When AgInSb [#107] is calculated with GGA-PBEsol, the lowest Γ-point phonon frequency excluding acoustic modes (imaginary reported as negative) is 14.87 cm⁻¹.

We ran B1WC on Ag4SiGeS6 [#1] and found that its theoretical band gap is 1.93 eV.

We ran HSE06 on Cs2TlAlCl6 [#225] (under biaxial strain of +1.5% in the (111) plane, other dimensions fixed) and found that its theoretical band gap is 4.92 eV.

When Mg4In3Ge [#123] is calculated with GGA-PBEsol (remark: doubtful), the average DOS within approximately ±0.2 eV of the Fermi level is 0.387 states/eV per atom.